DFT results

Calculations on CaZn$_4$Al$_2$ in I4/mmm, no. 139 with r2SCAN meta-GGA yield an interband ε$_2$ at 3 eV of 12 and an interband ε$_2$ at 5 eV of 3.0.

With r2SCAN meta-GGA, we obtain for D022 NbPd3 in I4/mmm an interband ε$_2$ at 3 eV of 39 and an interband ε$_2$ at 5 eV of 7.5.

With r2SCAN meta-GGA, we obtain for ScRhPd$_2$ in P4/mmm, no. 123 an interband ε$_2$ at 3 eV of 17 and an interband ε$_2$ at 5 eV of 8.3.

Calculations on In$_2$GaSn in P4/mmm, no. 123 with r2SCAN meta-GGA yield an interband ε$_2$ at 3 eV of 6.0 and an interband ε$_2$ at 5 eV of 1.3.

With r2SCAN meta-GGA, we obtain for NbPd$_9$Cu$_2$ in P4/mmm, no. 123 an interband ε$_2$ at 3 eV of 17 and an interband ε$_2$ at 5 eV of 6.2.

Calculations on CaPd2Zn2 in I4/mmm with r2SCAN meta-GGA yield an interband ε$_2$ at 0.5 eV of 57, an interband ε$_2$ at 0.75 eV of 51, an interband ε$_2$ at 1 eV of 53, an interband ε$_2$ at 1.25 eV of 27, an interband ε$_2$ at 1.5 eV of 20 and an interband ε$_2$ at 2 eV of 9.7.

With r2SCAN meta-GGA, we obtain for Hf$_4$ZnGa$_{10}$Al in P4mm, no. 99 an interband ε$_2$ at 3 eV of 25 and an interband ε$_2$ at 5 eV of 12.

Calculations on YMg$_6$Ag$_4$ in P-6m2, no. 187 with r2SCAN meta-GGA yield an interband ε$_2$ at 0.5 eV of 100, an interband ε$_2$ at 0.75 eV of 51, an interband ε$_2$ at 1 eV of 26, an interband ε$_2$ at 1.25 eV of 21, an interband ε$_2$ at 1.5 eV of 16 and an interband ε$_2$ at 2 eV of 13.

Calculations on SrLaZn$_4$ in P6/mmm, no. 191 with r2SCAN meta-GGA yield an interband ε$_2$ at 3 eV of 6.9 and an interband ε$_2$ at 5 eV of 7.0.

Calculations on AgAu10Ga2 in Fmmm with r2SCAN meta-GGA yield an interband ε$_2$ at 3 eV of 7.3 and an interband ε$_2$ at 5 eV of 4.7.

Calculations on LaYZnGa in F-43m, no. 216 with r2SCAN meta-GGA yield an interband ε$_2$ at 0.5 eV of 31, an interband ε$_2$ at 0.75 eV of 28, an interband ε$_2$ at 1 eV of 21, an interband ε$_2$ at 1.25 eV of 24, an interband ε$_2$ at 1.5 eV of 38 and an interband ε$_2$ at 2 eV of 24.

Calculations on ScMgZn$_2$ in Fm-3m, no. 225 with r2SCAN meta-GGA yield an interband ε$_2$ at 3 eV of 20 and an interband ε$_2$ at 5 eV of 7.2.

With r2SCAN meta-GGA, we obtain for Ag$_2$BiSbSe$_4$ in I-4m2, no. 119 an interband ε$_2$ at 0.5 eV of 40, an interband ε$_2$ at 0.75 eV of 39, an interband ε$_2$ at 1 eV of 35, an interband ε$_2$ at 1.25 eV of 24, an interband ε$_2$ at 1.5 eV of 22 and an interband ε$_2$ at 2 eV of 20.

Calculations on HoNiC2 in Amm2 with r2SCAN meta-GGA yield an interband ε$_2$ at 3 eV of 8.6 and an interband ε$_2$ at 5 eV of 5.4.

With r2SCAN meta-GGA, we obtain for NiCu$_3$ in P-6m2, no. 187 an interband ε$_2$ at 3 eV of 9.1 and an interband ε$_2$ at 5 eV of 5.4.

Calculations on Ca$_2$MgAu$_7$ in P-4m2, no. 115 with r2SCAN meta-GGA yield an interband ε$_2$ at 0.5 eV of 98, an interband ε$_2$ at 0.75 eV of 50, an interband ε$_2$ at 1 eV of 29, an interband ε$_2$ at 1.25 eV of 17, an interband ε$_2$ at 1.5 eV of 15 and an interband ε$_2$ at 2 eV of 11.

With r2SCAN meta-GGA, we obtain for Ir$_2$Zn$_2$B in Cmcm, no. 63 an interband ε$_2$ at 0.5 eV of 45, an interband ε$_2$ at 0.75 eV of 37, an interband ε$_2$ at 1 eV of 26, an interband ε$_2$ at 1.25 eV of 21, an interband ε$_2$ at 1.5 eV of 15 and an interband ε$_2$ at 2 eV of 16.

With r2SCAN meta-GGA, we obtain for ZrCuSiAs in P4/nmm, no. 129 an interband ε$_2$ at 3 eV of 14 and an interband ε$_2$ at 5 eV of 13.

Calculations on DyPtGe$_2$ in Immm, no. 71 with r2SCAN meta-GGA yield an interband ε$_2$ at 3 eV of 15 and an interband ε$_2$ at 5 eV of 10.

Calculations on Ni$_4$RhZn$_5$ in P4/mmm, no. 123 with r2SCAN meta-GGA yield an interband ε$_2$ at 3 eV of 7.6 and an interband ε$_2$ at 5 eV of 7.3.

Calculations on LaRhCuSn2 in P4/nmm with r2SCAN meta-GGA yield an interband ε$_2$ at 0.5 eV of 57, an interband ε$_2$ at 0.75 eV of 37, an interband ε$_2$ at 1 eV of 26, an interband ε$_2$ at 1.25 eV of 19, an interband ε$_2$ at 1.5 eV of 16 and an interband ε$_2$ at 2 eV of 11.

With r2SCAN meta-GGA, we obtain for Sc2Ir3Al in P63/mmc an interband ε$_2$ at 3 eV of 19 and an interband ε$_2$ at 5 eV of 7.7.

Calculations on Mg$_5$Ga$_2$Al in P6$_3$/mmc, no. 194 with r2SCAN meta-GGA yield an interband ε$_2$ at 3 eV of 11 and an interband ε$_2$ at 5 eV of 2.0.

Calculations on Ni6B2As in Immm with r2SCAN meta-GGA yield an interband ε$_2$ at 0.5 eV of 99, an interband ε$_2$ at 0.75 eV of 65, an interband ε$_2$ at 1 eV of 38, an interband ε$_2$ at 1.25 eV of 28, an interband ε$_2$ at 1.5 eV of 24 and an interband ε$_2$ at 2 eV of 18.

Calculations on LaRhCu2 in Pmmn with r2SCAN meta-GGA yield an interband ε$_2$ at 3 eV of 15 and an interband ε$_2$ at 5 eV of 7.9.

Calculations on Nb$_5$Ru$_6$Al in Immm, no. 71 with r2SCAN meta-GGA yield an interband ε$_2$ at 0.5 eV of 63, an interband ε$_2$ at 0.75 eV of 43, an interband ε$_2$ at 1 eV of 33, an interband ε$_2$ at 1.25 eV of 32, an interband ε$_2$ at 1.5 eV of 31 and an interband ε$_2$ at 2 eV of 33.

Calculations on Sc$_2$NiZn in P4/mmm, no. 123 with r2SCAN meta-GGA yield an interband ε$_2$ at 3 eV of 11 and an interband ε$_2$ at 5 eV of 9.4.

With r2SCAN meta-GGA, we obtain for Zr$_2$O in P-31m, no. 162 an interband ε$_2$ at 0.5 eV of 30, an interband ε$_2$ at 0.75 eV of 33, an interband ε$_2$ at 1 eV of 27, an interband ε$_2$ at 1.25 eV of 21, an interband ε$_2$ at 1.5 eV of 22 and an interband ε$_2$ at 2 eV of 19.

With r2SCAN meta-GGA, we obtain for Y$_2$MgNi$_2$ in Cmmm, no. 65 an interband ε$_2$ at 3 eV of 11 and an interband ε$_2$ at 5 eV of 4.6.

With r2SCAN meta-GGA, we obtain for W$_2$FePt in I4/mmm, no. 139 an interband ε$_2$ at 3 eV of 21 and an interband ε$_2$ at 5 eV of 12.

Calculations on Y$_2$Ni$_4$GeAs$_3$ in P-4m2, no. 115 with r2SCAN meta-GGA yield an interband ε$_2$ at 0.5 eV of 59, an interband ε$_2$ at 0.75 eV of 39, an interband ε$_2$ at 1 eV of 26, an interband ε$_2$ at 1.25 eV of 18, an interband ε$_2$ at 1.5 eV of 16 and an interband ε$_2$ at 2 eV of 16.

With r2SCAN meta-GGA, we obtain for TaFeIr$_2$ in P4/mmm, no. 123 an interband ε$_2$ at 0.5 eV of 54, an interband ε$_2$ at 0.75 eV of 43, an interband ε$_2$ at 1 eV of 35, an interband ε$_2$ at 1.25 eV of 27, an interband ε$_2$ at 1.5 eV of 25 and an interband ε$_2$ at 2 eV of 25.